Simulation summary

Q: What does HSE06-D3(BJ)//r2SCAN+rVV10 give for the reaction Ge (adatom) + Ga (top layer) → Ge (top layer) + Ga (adatom) (incorporation of an adatom) on clean GaN (10-10) (lateral cell area of 1.32 nm²) (remark: not checked against measurements)?
A: The incorporation energy (negative if favorable) is -0.52 eV.

Task: estimate the rev-vdW-DF2//r2SCAN+rVV10 result for the reaction Si (adatom) + As (top layer) → Si (top layer) + As (adatom) (incorporation of an adatom) on clean As-terminated Si(001)-(2×1) (lateral cell area of 2.36 nm²) (remark: not checked against measurements).
Answer: incorporation energy (negative if favorable) 0.10 eV

Q: What does HSE06-D3(BJ)//r2SCAN+rVV10 give for the reaction As (adatom) + Ge (top layer) → As (top layer) + Ge (adatom) (incorporation of an adatom) on 2×1 reconstruction of the clean Ge(001) surface (lateral cell area of 2.56 nm²) (remark: not checked against measurements)?
A: The incorporation energy (negative if favorable) is -0.27 eV.

Task: estimate the RPBE//r2SCAN+rVV10 result for the reaction Ge (adatom) + Si (top layer) → Ge (top layer) + Si (adatom) (incorporation of an adatom) on clean strained Si(001)-(2×1), ε∥ = −3.0% (lateral cell area of 2.22 nm²) (remark: not checked against measurements).
Answer: incorporation energy (negative if favorable) 0.09 eV

Task: estimate the RPBE//r2SCAN+rVV10 result for the reaction N (adatom) + Ge (top layer) → N (top layer) + Ge (adatom) (incorporation of an adatom) on 2×1 reconstruction of the clean Ge(001) surface (lateral cell area of 2.56 nm²) (remark: not checked against measurements; includes a rearrangement of the surface).
Answer: incorporation energy (negative if favorable) -0.16 eV

Task: estimate the RPBE//r2SCAN+rVV10 result for the reaction Ga (adatom) + Al (top layer) → Ga (top layer) + Al (adatom) (incorporation of an adatom) on clean AlN (11-20) (lateral cell area of 1.07 nm²) (remark: not checked against measurements; includes a rearrangement of the surface).
Answer: incorporation energy (negative if favorable) 1.74 eV

Task: estimate the RPBE//r2SCAN+rVV10 result for the reaction Be (adatom) + Al (top layer) → Be (top layer) + Al (adatom) (incorporation of an adatom) on clean AlN (10-10) (lateral cell area of 1.23 nm²) (remark: not checked against measurements).
Answer: incorporation energy (negative if favorable) -0.77 eV

Task: estimate the r2SCAN+rVV10 result for the reaction Sn (adatom) + Ge (top layer) → Sn (top layer) + Ge (adatom) (incorporation of an adatom) on clean Ge-terminated Si(001)-(2×1) (lateral cell area of 2.36 nm²) (remark: not checked against measurements).
Answer: incorporation energy (negative if favorable) 0.20 eV

Task: estimate the RPBE//r2SCAN+rVV10 result for the reaction Te (adatom) + Sb (top layer) → Te (top layer) + Sb (adatom) (incorporation of an adatom) on clean Si(001)-2×1, with its top layer of Sb (2.36 nm² cell) (remark: not checked against measurements).
Answer: incorporation energy (negative if favorable) 0.64 eV

Task: estimate the rev-vdW-DF2//r2SCAN+rVV10 result for the reaction Si (adatom) + Ga (top layer) → Si (top layer) + Ga (adatom) (incorporation of an adatom) on clean GaN (11-20) (lateral cell area of 1.14 nm²) (remark: not checked against measurements).
Answer: incorporation energy (negative if favorable) -2.10 eV

Task: estimate the rev-vdW-DF2//r2SCAN+rVV10 result for the reaction Ga (adatom) + Si (top layer) → Ga (top layer) + Si (adatom) (incorporation of an adatom) on clean strained Si(001)-(2×1), ε∥ = +1.5% (lateral cell area of 2.44 nm²) (remark: not checked against measurements).
Answer: incorporation energy (negative if favorable) 0.20 eV

Q: What does RPBE//r2SCAN+rVV10 give for the reaction Sn (adatom) + As (top layer) → Sn (top layer) + As (adatom) (incorporation of an adatom) on clean As-terminated Si(001)-(2×1) (lateral cell area of 2.36 nm²) (remark: not checked against measurements)?
A: The incorporation energy (negative if favorable) is 0.95 eV.